Calculated properties

Q: What does r2SCAN give for Hf$_2$PdSb$_3$ (P$\bar{4}$m2, No. 115)?
A: The shear modulus is 39 GPa and the Young's modulus is 104 GPa.

Task: estimate the r2SCAN result for LaTaRu$_4$Ge$_3$ (I4mm, No. 107).
Answer: shear modulus 83.6 GPa and Young's modulus 215 GPa

Task: estimate the PBE result for Ti$_5$Nb$_4$Ga (P4/mmm, No. 123).
Answer: shear modulus 19 GPa and Young's modulus 54 GPa

Q: What does r2SCAN give for Ir$_3$PtSi$_4$ (Pm, No. 6)?
A: The shear modulus is 103 GPa and the Young's modulus is 267 GPa.

Q: What does r²SCAN+rVV10 give for RuPSe (P2$_1$/c, No. 14)?
A: The shear modulus is 115 GPa and the Young's modulus is 282 GPa.

Q: What does r2SCAN give for LiScBeP$_2$ (P3m1, No. 156)?
A: The shear modulus is 66 GPa and the Young's modulus is 159 GPa.

Task: estimate the r²SCAN+rVV10 result for RbYS4 (P4/nbm).
Answer: shear modulus 28 GPa and Young's modulus 71 GPa

Task: estimate the PBE result for rhombohedral trinickel diselenide (R32, No. 155).
Answer: shear modulus 47 GPa and Young's modulus 124 GPa

Task: estimate the r²SCAN+rVV10 result for Cr$_5$O$_{12}$ (Fmm2, No. 42).
Answer: shear modulus 36 GPa and Young's modulus 83 GPa

Task: estimate the r²SCAN+U result for calcite-type chromium borate.
Answer: shear modulus 125.2 GPa and Young's modulus 314 GPa

Task: estimate the r2SCAN result for CaZnOSe (P63mc).
Answer: shear modulus 33 GPa and Young's modulus 86 GPa

Q: What does r2SCAN give for cadmium tetraphosphide (CdP$_4$) (P2$_1$/c, No. 14)?
A: The shear modulus is 32 GPa and the Young's modulus is 83 GPa.

Task: estimate the r²SCAN+rVV10 result for B$_9$O$_{13}$Cl (P2$_1$, No. 4).
Answer: shear modulus 49 GPa and Young's modulus 112 GPa

Q: What does r²SCAN+rVV10 give for RbCoGe$_2$O$_6$ (P$\bar{3}$1m, No. 162)?
A: The shear modulus is 48 GPa and the Young's modulus is 123 GPa.

Q: What does r2SCAN give for LaAu3Si (I4mm)?
A: The shear modulus is 20 GPa and the Young's modulus is 56 GPa.

Q: What does r2SCAN give for EuNi$_2$P$_2$ (I4/mmm, No. 139)?
A: The shear modulus is 78 GPa and the Young's modulus is 192 GPa.